Simulation summary

hexagonal Ca2NCl(11-20) surface (space group P63/mmc), film thickness 7.2 Å
functional: HSE06
mean nearest-neighbour distance: 2.399 Å
extent of the slab's atomic coordinates along the surface normal: 6.337 Å
minimum interatomic distance: 2.221 Å